Crystal & Symmetry & Case & Method & Remark & Result \\
\hline
clean Si(001)-(2×1) with a single subsurface Ge dopant atom just under the site & - & reaction SiH4(g) → SiH3* + H* (dissociative adsorption) at the two atoms of one dimer (bare Si and bare Si), surface supercell of 2.36 nm² & transition-state theory on r2SCAN+rVV10 & this method missed its lab check on barriers & log10 of the rate of crossing the barrier in s⁻¹ (from the gas at 1 Torr, per free site, 400 °C) 3.8; log10 of the rate of crossing the barrier in s⁻¹ (from the gas at 1 Torr, per free site, 600 °C) 3.6; log10 of the rate of crossing the barrier in s⁻¹ (from the gas at 1 Torr, per free site, 800 °C) 3.6; log10 of the rate of crossing the barrier in s⁻¹ (from the gas at 1 Torr, per free site, 1000 °C) 3.6; log10 of the rate constant of crossing the barrier in s⁻¹ (from the adsorbed state, 400 °C) 10.4; log10 of the rate constant of crossing the barrier in s⁻¹ (from the adsorbed state, 600 °C) 10.8 \\
Cu/B/Cu sandwich with fcc (111) leads and an B coverage of 3 atoms/nm² & - & bottom-to-top order, close-packed directions parallel, both leads aligned & DFT-PBEsol & the same calculation in r2SCAN missed its lab check; an idealized interface & work of separation (at the weakest cut) 3.20 J/m² \\
the reaction ring-C6* → chain-C6* on Al/Ni-terminated NiAl(110) & - & chain-C6: a chain of bare carbon atoms, ring-C6: a ring of bare carbon atoms & RPBE//rev-vdW-DF2 & not checked against measurements & reaction energy (each species adsorbed separately) -1.62 eV \\
0.781 at.% B-substituted Si (Fd-3m, impurity density 3.9×10²⁰ cm⁻³) & - & periodically repeated neutral dopants, lattice constants fixed at the undoped r2SCAN values, no SOC & HSE06 on r2SCAN geometries & not checked against measurements & Fermi level below the valence band edge 0.164 eV; Fermi level below the conduction band edge 1.281 eV \\
ZnTe & F$\bar{4}$3m, #216 & perfect dislocation with an angle of 60° between Burgers vector and line direction, Burgers vector 1/2⟨110⟩, line along ⟨110⟩, glide plane (111), core structure: glide set, with a 5/7 ring and a single period, dipole array with cores 21 Å apart & HSE06 on r2SCAN geometries & this method missed its lab check; the cell has little or no gap, so it may not be converged & highest filled level above the bulk valence band (over both cores, with a bulk gap of 2.24 eV) 0.84 eV; lowest empty level above the bulk valence band (over both cores, with a bulk gap of 2.24 eV) 1.20 eV \\
Al$_4$Ca & I4/mmm, #139 & random substitution of aluminum by calcium, c = 6.0/100 per lattice site, or 8% relative to Al sites only & DFT-PBEsol & the lattice partly rebuilt itself on relaxing & shortest distance from Ca to the nearest Ca 2.90 Å; shortest distance from Ca to the nearest Al 2.82 Å; shortest distance from Al to the nearest Al 2.51 Å \\
amorphous In-Ga-Zn oxide (In:Ga:Zn = 2:2:1) & - & In atom (bonded to 4 O; 3.78 Å from the defect) at interstitial H (charge -1; as H on metal; nearest metals In at 1.7 Å, In at 3.1 Å, In at 3.2 Å, Ga at 3.4 Å and Ga at 3.5 Å) & HSE06 on r2SCAN geometries & such values missed their lab check, which had only other elements; a learned potential made the glass; usually not the lowest form at this charge; includes a lasting rearrangement of the glass & quadrupole coupling C_Q of ¹¹⁵In 259 MHz \\
F-43m SiGe with [B_Si] = 1.5×10²¹ cm⁻³ (6.25% of Si sites) & - & ordered alloy, neutral dopants in a periodic supercell, undoped r2SCAN lattice parameters, without SOC & TASK on r2SCAN geometries & not checked against measurements & dopant scattering potential for holes (rms matrix element times cell volume, between states 0.80 Å⁻¹ apart and 0.36 eV from the band edge) 8 eV Å³ \\
gas-phase dissociative ionization e⁻ + PPhCl2 → PPhCl + Cl⁺ + 2 e⁻ & - & - & PBE0-D3(BJ)//ωB97X-D3(BJ) & not checked against measurements & thermochemical threshold energy at 0 K 16.20 eV \\
SiFI2⁺ formation from gas-phase SiF2I2 (e⁻ + SiF2I2 → SiFI2⁺ + F + 2e⁻) & - & - & r2SCAN-D4//ωB97X-D3(BJ) & not checked against measurements & thermochemical threshold energy at 0 K 13.94 eV \\
decomposition SiCl$_3$I* → SiCl$_2$I* + Cl* over MnP-structured RhSi (011), Si termination, axes b < a < c & - & - & harmonic transition-state theory on rev-vdW-DF2 & this method missed its lab check on barriers; further bonds break past the saddle & log10 of the forward rate constant in s⁻¹ (200 °C) 10.1; log10 of the forward rate constant in s⁻¹ (300 °C) 10.6; log10 of the forward rate constant in s⁻¹ (400 °C) 10.9; log10 of the backward rate constant in s⁻¹ (300 °C, per site at unit coverages) -2.4; log10 of the reaction probability per collision from the gas (300 °C) -0.7 \\
HfSiO4 & I41/amd & C on O's site & r2SCAN with HSE06 band edges & an unsure finite-size correction; the host's gap may be too narrow & transition level above valence band (+6/+4) 1.14 eV; transition level below conduction band (+6/+4) 6.10 eV; transition level above valence band (+4/0) 2.63 eV; transition level below conduction band (+4/0) 4.61 eV \\
anatase-phase TiO$_2$ in which 2 In and 2 Sb replace Ti atoms in a cell of 8 formula units & - & relaxed to zero stress, lowest-energy configuration sampled, SG P2221 & DFT-PBEsol & not checked against measurements & lowest zone-center optical phonon (24-atom cell, no LO-TO splitting) 52 cm-1; highest zone-center optical phonon (24-atom cell, no LO-TO splitting) 784 cm-1 \\
amorphous InGaZnO4 & - & O atom (bonded to 1 In, 1 Ga and 2 Zn; 3.54 Å from the defect) at interstitial H (charge -1; as H on metal; nearest metals Ga at 1.6 Å, Zn at 1.8 Å, Zn at 2.9 Å, Zn at 3.2 Å and Zn at 3.3 Å) & HSE06 on r2SCAN geometries & such values missed their lab check; a learned potential made the glass; the structure isn't a minimum in HSE06; usually not the lowest form at this charge & quadrupole coupling C_Q of ¹⁷O 2.61 MHz \\
amorphous Ga-Zn oxide (Ga:Zn = 1:5) & - & Ga atom (neighbours O at 1.81, 1.85 and 1.91 Å; nearest metal Zn at 2.76 Å; 1.59 Å from the defect) with the most spin in its sphere at an O vacancy (charge +1; the missing O was bonded to 2 Ga and 1 Zn; nearest metals Ga at 1.6 Å, Zn at 1.8 Å, Ga at 2.1 Å, Zn at 3.4 Å and Zn at 3.4 Å) & HSE06 on r2SCAN geometries & a learned potential made the glass; this form is never the stable one in HSE06 & net s spin on the atom (in its PAW sphere) 0.093 electrons; net p spin on the atom (in its PAW sphere) 0.116 electrons; net d spin on the atom (in its PAW sphere) 0.009 electrons \\
gas-phase protolysis Rh(MeCp)(chd) + HCl → Rh(chd)Cl + MeCpH & - & MeCpH: 1-methylcyclopentadiene, chd: 1,3-cyclohexadiene & ωB97X-D3(BJ) & - & activation entropy at 298 K and 1 bar (from separated reactants, singlet path) -148.9 J/(mol K); zero-point contribution to the activation enthalpy (from separated reactants, singlet path) 4.4 kJ/mol \\